First-principles data

Within PBE+D3(BJ), a neutral S vacancy (site 2 of 4) in MoSSe (space group P3m1) (36-atom cell, from the pure elements) is found to have an E<sub>form</sub> of 3.4 eV. Within PBEsol, a neutral oxygen monovacancy (3-fold site) in monoclinic ZrO<sub>2</sub> (in the zirconium-rich limit, using a cell of 24 atoms) is found to have an E<sub>form</sub> of 1.0 eV. A neutral O vacancy (next to 2 Ga) in SrLaGaO4 (space group I4mm) (35-atom cell, from the pure elements) was studied in PBEsol, where its E<sub>form</sub> equals 4.9 eV. A neutral titanium monovacancy in Ba<sub>2</sub>ZrTiO<sub>6</sub> (space group P4mm) (40-site supercell, all Δμ = 0 relative to the elemental phases) was studied in MACE-MPA-0 (machine-learned potential), where its E<sub>form</sub> equals 14.4 eV. Within MACE-MPA-0 (machine-learned potential), a neutral oxygen monovacancy (site 2 of 6) in NbTi<sub>3</sub>O<sub>8</sub> (space group Pmm2) (24-site supercell, all Δμ = 0 relative to the elemental phases) is found to have an E<sub>form</sub> of 6.2 eV. Within vdW-DF2, a neutral H interstitial in C (space group Fmmm) (48-atom cell, from the pure elements) (remark: doubtful: it includes the strain energy of another functional's geometry) is found to have an E<sub>form</sub> of 2.6 eV. Within PBEsol, a neutral H interstitial in TiP (space group P63/mmc) (32-atom cell, P-rich) is found to have an E<sub>form</sub> of 0.7 eV. A neutral gold monovacancy in RbAu<sub>3</sub>O<sub>2</sub> (space group P-3m1) (36-site supercell, all Δμ = 0 relative to the elemental phases) was studied in PET-OMAD-S (machine-learned potential), where its E<sub>form</sub> equals -0.4 eV.